First-principles data

According to r2SCAN, rhombohedral CdHg2Zn2Se5 [R3m, No. 160] has a density of 6.499 g/cm³, a mean distance to the nearest neighbour of 2.538 Å, a lattice constant a of 4.202 Å, a lattice constant c of 52.08 Å and a mean distance from the Se site to its 4 nearest neighbours of 2.587 Å.

According to r2SCAN, tetragonal Pd8Zn [I4/mmm, No. 139] has a density of 11.49 g/cm³, a mean distance to the nearest neighbour of 2.724 Å, a lattice constant a of 8.277 Å, a lattice constant c of 3.868 Å and a mean distance from the Zn site to its 12 nearest neighbours of 2.728 Å.

According to r2SCAN, tetragonal HfVPd2Si4 [P4/mmm, No. 123] has a density of 8.053 g/cm³, a mean distance to the nearest neighbour of 2.604 Å, a lattice constant a of 4.161 Å, a lattice constant c of 6.604 Å and a mean distance from the Hf site to its 14 nearest neighbours of 2.897 Å.

At the r2SCAN level, orthorhombic CdHg2ZnS4 [Amm2, No. 38] shows a density of 6.088 g/cm³, a mean distance to the nearest neighbour of 2.444 Å, a lattice constant a of 4.070 Å, a lattice constant b of 8.183 Å, a lattice constant c of 11.58 Å and a mean distance from S to its 4 nearest neighbours of 2.505 Å.

At the PBEsol level, trigonal CdAsP [P3m1, No. 156] shows a density of 6.151 g/cm³, a mean distance to the nearest neighbour of 2.581 Å, a lattice constant a of 3.590 Å, a lattice constant c of 5.281 Å and a mean distance from the Cd site to its 12 nearest neighbours of 3.222 Å.

According to r2SCAN, GaB3As2BiSb [Cm] has a density of 6.386 g/cm³, a mean distance to the nearest neighbour of 2.230 Å, a lattice constant a of 12.50 Å, a lattice constant b of 3.742 Å, a lattice constant c of 6.569 Å and a β of the conventional cell of 99.59 °.

According to r2SCAN, BaGeSb [P-6m2] has a density of 5.526 g/cm³, a mean distance to the nearest neighbour of 3.112 Å, a lattice constant a of 4.868 Å, a lattice constant c of 4.857 Å and a mean distance from the Sb site to its 3 nearest neighbours of 2.811 Å.

According to HSE06, monoclinic LiLu2RuO6 [P21/c, No. 14] has a density of 8.399 g/cm³, a mean distance to the nearest neighbour of 1.999 Å, a lattice constant a of 5.194 Å, a lattice constant b of 5.571 Å, a lattice constant c of 9.075 Å and a β of the conventional cell of 123.5 °.

According to r2SCAN, rhombohedral Zr3VC2N2 [R-3m, No. 166] (remark: not the ground state; doubtful) has a density of 6.692 g/cm³, a mean distance to the nearest neighbour of 2.251 Å, a lattice constant a of 3.228 Å, a lattice constant c of 31.07 Å and a mean distance from the Zr site to its 6 nearest neighbours of 2.305 Å.

At the r2SCAN level, monoclinic MgSn2 [C2/m, No. 12] shows a density of 5.754 g/cm³, a mean distance to the nearest neighbour of 3.126 Å, a lattice constant a of 5.701 Å, a lattice constant b of 3.401 Å, a lattice constant c of 7.845 Å and a β of the conventional cell of 96.75 °.

According to HSE06, rhombohedral InGa3AlN5 [R3m, No. 160] has a density of 5.847 g/cm³, a mean distance to the nearest neighbour of 1.942 Å, a lattice constant a of 3.226 Å, a lattice constant c of 39.80 Å and a mean distance from the N site to its 4 nearest neighbours of 1.982 Å.

According to r2SCAN, orthorhombic BePb2S3 [Immm, No. 71] has a density of 6.585 g/cm³, a mean distance to the nearest neighbour of 2.558 Å, a lattice constant a of 3.647 Å, a lattice constant b of 5.797 Å, a lattice constant c of 12.40 Å and a mean distance from the Be site to its 6 nearest neighbours of 2.540 Å.

At the r2SCAN level, tetragonal Na2ZnSiTe4 [I-4, No. 82] shows a density of 4.106 g/cm³, a mean distance to the nearest neighbour of 2.691 Å, a lattice constant a of 7.160 Å, a lattice constant c of 10.25 Å and a mean distance from the Na site to its 4 nearest neighbours of 3.141 Å.

At the r2SCAN level, trigonal ScNaTe2 [P-3m1, No. 164] shows a density of 4.614 g/cm³, a mean distance to the nearest neighbour of 3.019 Å, a lattice constant a of 4.217 Å, a lattice constant c of 7.550 Å and a mean distance from the Na site to its 6 nearest neighbours of 3.219 Å.

At the r2SCAN level, rhombohedral SbB4P3As2 [R3m, No. 160] (at 6 GPa) shows a density of 4.695 g/cm³, a mean distance to the nearest neighbour of 2.015 Å and a mean distance from the Sb site to its 4 nearest neighbours of 3.074 Å.

According to r2SCAN, Sr3CdS4 [Pm-3m] has a density of 4.033 g/cm³, a mean distance to the nearest neighbour of 2.959 Å, a lattice constant a of 5.918 Å and a mean distance from the Cd site to its 6 nearest neighbours of 2.959 Å.

According to r2SCAN, PbAlBHfSe6 [R3] has a density of 5.721 g/cm³, a mean distance to the nearest neighbour of 2.314 Å, a lattice constant a of 6.534 Å, a lattice constant c of 21.13 Å, a mean distance from B to its 3 nearest neighbours of 1.983 Å and a mean distance from Al to its 3 nearest neighbours of 2.457 Å.

At the r2SCAN level, Zr4C3N [P4/mmm] shows a density of 6.715 g/cm³, a mean distance to the nearest neighbour of 2.323 Å, a lattice constant a of 3.309 Å, a lattice constant c of 9.374 Å and a mean distance from the Zr site to its 6 nearest neighbours of 2.341 Å.

According to r2SCAN, tetragonal LiO4Cl [I-42m, No. 121] has a density of 2.561 g/cm³, a mean distance to the nearest neighbour of 1.544 Å, a lattice constant a of 4.300 Å, a lattice constant c of 7.460 Å and a mean distance from the Li site to its 8 nearest neighbours of 2.541 Å. When LiO4Cl (orthorhombic, Pnma) is measured, the density is 2.428 g/cm³.

According to r2SCAN, trigonal CaSiSeO6 [P312, No. 149] has a density of 4.083 g/cm³, a mean distance to the nearest neighbour of 1.850 Å, a lattice constant a of 4.734 Å, a lattice constant c of 5.096 Å and a mean distance from the Si site to its 6 nearest neighbours of 1.783 Å.

At the r2SCAN level, HfTa2W3 [Amm2] shows a density of 17.48 g/cm³, a mean distance to the nearest neighbour of 2.755 Å, a lattice constant a of 3.230 Å, a lattice constant b of 4.661 Å, a lattice constant c of 13.78 Å and a mean distance from the Hf site to its 14 nearest neighbours of 3.033 Å.

At the HSE06 level, YAlPAs [Cc] shows a density of 4.144 g/cm³, a mean distance to the nearest neighbour of 2.490 Å, a lattice constant a of 8.270 Å, a lattice constant b of 10.15 Å, a lattice constant c of 5.856 Å and a β of the conventional cell of 133.7 °.

According to HSE06, trigonal Cs3AgMoWO8 [P3m1, No. 156] has a density of 5.105 g/cm³, a mean distance to the nearest neighbour of 2.096 Å, a lattice constant a of 6.426 Å, a lattice constant c of 8.317 Å and a mean distance from the Ag site to its 6 nearest neighbours of 2.610 Å.

At the r2SCAN level, CaGa4P4S [R3m] shows a density of 3.583 g/cm³, a mean distance to the nearest neighbour of 2.392 Å, a lattice constant a of 3.908 Å, a lattice constant c of 49.93 Å and a mean distance from the Ca site to its 4 nearest neighbours of 2.675 Å.

According to r2SCAN, tetragonal CdGeBi2 [I-42d, No. 122] has a density of 7.185 g/cm³, a mean distance to the nearest neighbour of 2.797 Å, a lattice constant a of 6.623 Å, a lattice constant c of 12.71 Å and a mean distance from the Bi site to its 4 nearest neighbours of 2.831 Å.

At the r2SCAN level, rhombohedral CdHgZn5Se7 [R3m, No. 160] shows a density of 5.783 g/cm³, a mean distance to the nearest neighbour of 2.477 Å, a lattice constant a of 4.091 Å, a lattice constant c of 70.90 Å and a mean distance from the Se site to its 4 nearest neighbours of 2.517 Å.

At the r2SCAN level, Cu3AlNi2 [P3m1] shows a density of 8.001 g/cm³, a mean distance to the nearest neighbour of 2.481 Å, a lattice constant a of 2.578 Å, a lattice constant c of 12.08 Å and a mean distance from the Cu site to its 12 nearest neighbours of 2.556 Å.

According to r²SCAN+D3(BJ), triclinic SiGe3S8 [P1, No. 1] has a density of 2.906 g/cm³, a mean distance to the nearest neighbour of 2.183 Å, a lattice constant a of 5.942 Å, a lattice constant b of 6.143 Å, a lattice constant c of 8.053 Å and a mean distance from Si to its 4 nearest neighbours of 2.135 Å.

According to PBEsol, hexagonal YAgGe [P63mc, No. 186] has a density of 7.322 g/cm³, a mean distance to the nearest neighbour of 2.736 Å, a lattice constant a of 4.436 Å, a lattice constant c of 7.170 Å and a mean distance from the Ag site to its 3 nearest neighbours of 2.625 Å.

At the HSE06+D3 level, monoclinic NbSe2Cl2 [C2/m, No. 12] shows a density of 4.525 g/cm³, a mean distance to the nearest neighbour of 2.455 Å, a lattice constant a of 6.324 Å, a lattice constant b of 11.34 Å, a lattice constant c of 7.085 Å and a β of the conventional cell of 111.6 °.

According to r²SCAN+D3(BJ), Ti2WMoS2Se6 [Pmm2] has a density of 6.159 g/cm³, a mean distance to the nearest neighbour of 2.489 Å, a lattice constant a of 3.323 Å, a lattice constant b of 12.66 Å, a lattice constant c of 5.853 Å and a mean distance from W to its 6 nearest neighbours of 2.530 Å.

According to r2SCAN, orthorhombic CdInNO [Pmc21, No. 26] has a density of 6.658 g/cm³, a mean distance to the nearest neighbour of 2.140 Å, a lattice constant a of 3.598 Å, a lattice constant b of 6.184 Å, a lattice constant c of 5.767 Å and a mean distance from the Cd site to its 4 nearest neighbours of 2.237 Å.